Computed values

According to r2SCAN-D4/SMD//B3LYP-D4, Si–N bond cleavage by aqueous H2F3⁻ in the silicon nitride cluster model Si(NHSiH3)2(NH2)-NHSiH3 (associative pathway, 3 additional explicit waters, etchant concentration 1 mol/L) (remark: this method missed its lab check; the change with temperature is unreliable; probably overstates the barrier, as another protonated group would leave first; ωB97M-V's Si-N barriers are far below those from measured etch rates) has a log10 k (Eyring, per bond, k in s⁻¹, 80 °C, 1 M etchant) of 7.3.
According to ωB97M-V/C-PCM//B3LYP-D4, the aqueous oxidation of the Ge-Ge bond of Ge(OGeH3)(GeH3)2-GeH3 (a cluster model of germanium under its native oxide) by H2O2 (microsolvated by 3 additional waters, 1 mol/L etchant, concerted oxidation) (remark: this method missed its lab check; the change with temperature is unreliable; ωB97M-V's barriers for Ge and SiGe are far above those from measured etch rates) has a log10 k (Eyring, per bond, k in s⁻¹, 80 °C, 1 M etchant) of -11.2.